DFT results

| crystal | space group | system | functional | lowest optical phonon at the zone centre (negative if imaginary) [cm⁻¹] |
|---|---|---|---|---|
| NaMgAsO4 | I-4, tetragonal | - | PBEsol | 142.7 |
| wurtzite zinc oxide | - | -2% isotropic strain within the (10-10) plane | PET-OMAD-S (machine-learned potential) | 80.87 |
| PbBi2SnO6 | R3, rhombohedral | - | r²SCAN | 69.95 |
| ZrAgZn2 | P4/mmm | - | PBEsol | 70.19 |